At the PBEsol level, a sheet of MoSSe shows an a-axis length of 3.203 angstrom, a mean nearest-neighbour distance of 2.435 angstrom and a thickness t measured between outermost atomic centres of 3.223 angstrom. According to vdW-DF-cx, trigonal MgCdSSe (space group P3m1) ((10-10) in-plane biaxial strain of -2.4%) has a theoretical lowest direct band-gap energy E_dir of 1.484 eV.